We ran vdW-DF-cx on AgCuBa2Ge6 (Amm2, orthorhombic) and found that its DOS within ~0.4 eV of E_F is 0.273 states/eV per atom.
We ran DFT (r2SCAN) on ordered Mg0.5Zn1.5Pt (Cmmm, orthorhombic) and found that its DOS within ~0.4 eV of E_F is 0.300 states/eV per atom.
We ran optB88-vdW on Pd8TeS (P-4) and found that its DOS within ~0.4 eV of E_F is 0.553 states/eV per atom.
When cubic perovskite NbSrO3 is calculated with hybrid DFT (HSE06), the DOS within ~0.4 eV of E_F is 0.206 states/eV per atom and the maximum zone-centre phonon frequency ω_max of the modelled cell is 763.6 cm⁻¹.
We ran DFT (r2SCAN) on ZrTi5O2 (Imm2) (remark: doubtful: the cells may differ in a second way, such as a distortion that only some of them made, so their differences needn't come from the stated change) and found that its DOS within ~0.4 eV of E_F is 0.556 states/eV per atom and its maximum zone-centre phonon frequency ω_max of the modelled cell is 601.8 cm⁻¹.
We ran DFT (r2SCAN) on CaMnRhAs2 (F222) and found that its DOS within ~0.4 eV of E_F is 0.529 states/eV per atom and its maximum zone-centre phonon frequency ω_max of the modelled cell is 291.6 cm⁻¹.
When Ni2Ta (Fd-3m, cubic) is calculated with DFT (PBEsol), the DOS within ~0.4 eV of E_F is 1.230 states/eV per atom and the maximum zone-centre phonon frequency ω_max of the modelled cell is 408.2 cm⁻¹.
We ran DFT (PBEsol) on In7N3Sb4 (R3, rhombohedral) (P = 2 GPa) and found that its DOS within ~0.4 eV of E_F is 0.209 states/eV per atom.
We ran rev-vdW-DF2 on NbZrN2 (P4/mmm, tetragonal) and found that its DOS within ~0.4 eV of E_F is 0.445 states/eV per atom.
We ran r2SCAN+rVV10 on LaLuIr4B4N2 (Cmmm) and found that its DOS within ~0.4 eV of E_F is 0.171 states/eV per atom.
When Sc3Y5O4 (C2, monoclinic) is calculated with hybrid DFT (HSE06), the DOS within ~0.4 eV of E_F is 0.414 states/eV per atom and the excess enthalpy over a mechanical mixture of I41/amd Sc2O and I41/amd Y2O is 46.74 meV/atom.
We ran DFT (PBEsol) on Ru3Zr2Hf (P4/mmm, tetragonal) and found that its DOS within ~0.4 eV of E_F is 0.343 states/eV per atom.